Computed values

- (100) AuKO₂ surface (Cmcm), t_film = 4.3 Å: r²SCAN valence band maximum below the vacuum level 3.71 eV
- Cu7GaSi2 (I4/mmm), Al substituting for Ga, 1 in 5: r²SCAN DOS within ~0.4 eV of EF 0.294 states/eV per atom
- ScZr4Se8 (R-3m), neutral Se vacancy (3-fold site), 26-atom cell: r²SCAN DOS within ~0.4 eV of EF 0.515 states/eV per atom
- Ba2Rh3PdSb4 (P-4m2), neutral Sb vacancy (site 3 of 3), 30-atom cell, from the pure elements: PET-MAD-S 1.6 (machine-learned potential) formation energy E_f 2.73 eV
- Ta2N (P-31m), (10-11) surface, 6.7 Å film: vdW-DF-cx (remark: doubtful: it includes the strain energy of another functional's geometry) E_surf 3.46 J/m2
- ICl (Cmcm), iodine-site tellurium (Te_{I}), substituted fraction x = 1/16: HSE06+D3(BJ) computed max. energy gap near EF 1.347 eV, computed energy separation between the highest filled and lowest empty states 1.347 eV, M_tot per cell 1 μB, highest spin moment of any atom 0.627 μB
- KNa2VO4 (I-42m), (100) surface, 8.6 Å film: HSE03 computed energy gap 4.59 eV
- V2CdBr6, neutral Br vacancy (next to 3 V) in a sheet, 27-atom cell: HSE06 (remark: not the ground state) conduction band minimum below the vacuum level 3.23 eV
- AlGa₃InP₃As₂ (C222): PET-OMAD-S (machine-learned potential) vL (polycrystal) 5.160 km/s, aggregate shear-wave velocity VS 2.868 km/s, Debye temperature from elastic constants 338.4 K
- (100) NiIr₃ surface (I4/mmm), t_film = 7.5 Å: LDA work function Φ 5.51 eV
- Fe₂ErSi₂ (I4/mmm): PBEsol+DMFT largest long-lived d-shell local moment in the paramagnetic state 0.394 μB, largest instantaneous d-electron local moment 1.718 μB
- KH3Cu2P2O8F2 (C2/m), neutral O vacancy (site 2 of 3), 36-atom cell: r²SCAN computed max. energy gap near EF 2.744 eV, computed energy separation between the highest filled and lowest empty states 0.833 eV
- (100) Fe₂LaPN surface (Cmcm), t_film = 5.6 Å: SOGGA DOS within ~0.2 eV of EF 1.063 states/eV per atom
- NiMnPd₆S₈ (P2/m): r²SCAN ρ 6.084 g/cm3, mean NN distance 2.307 Å, a-axis length 6.386 Å, cell parameter along the b axis 6.610 Å, unit-cell edge length c 6.527 Å, conventional unit-cell parameter β 92.38 deg
- MgSc5Ir4 (P4/mmm), (110) surface, 8.9 Å film: r²SCAN DOS within ~0.2 eV of EF 0.686 states/eV per atom
- HfSn4S2Se8 (P3m1): HSE06+D3(BJ) computed max. energy gap near EF 1.250 eV, computed energy separation between the highest filled and lowest empty states 1.250 eV
- Sc2Rh6B (Fm-3m), (111) surface, 13.7 Å film: r²SCAN work function Φ 4.59 eV
- (010) Nb₃CN₂ surface (P2₁), t_film = 15.6 Å: HSE06 work function Φ 3.40 eV
- Ba3Ga5 (P63/mmc), Sr substituting for Ba (18-fold site), 1 in 12: PBEsol DOS within ~0.4 eV of EF 0.436 states/eV per atom
- PuI₃ (Cmcm), atomically thin sheet, 2-layer-thick film: rVV10 (remark: doubtful) work function Φ 5.48 eV
- Ba3YSb3 (C2/c), Rb substituting for Ba (4-fold site), 1 in 12: r²SCAN energy of substitution 1.82 eV
- Sc4ZrCu (P4/mmm), neutral O interstitial, 24-atom cell: r²SCAN+rVV10 DOS within ~0.4 eV of EF 1.114 states/eV per atom
- Cr₆Ta₇, slab model of the (101̄1) surface, ~8 Å thick, outermost Cr replaced by Fe: r²SCAN (remark: doubtful) DOS within ~0.2 eV of EF 0.912 states/eV per atom, spin polarisation in the vicinity of the Fermi level -2.20 %, highest spin moment of any atom 2.770 μB
- Zn2SnGeAs4 (I-4), Pb substituting for Sn, 1 in 5: HSE06 computed max. energy gap near EF 0.737 eV, computed energy separation between the highest filled and lowest empty states 0.737 eV